Within r²SCAN, La2Ir3CuAs4 [P-4m2] is found to have a reflectance at 450 nm of 40 %, a reflectance at 550 nm of 36 %, a reflectance at 633 nm of 40 % and a reflectance at 650 nm of 41 %.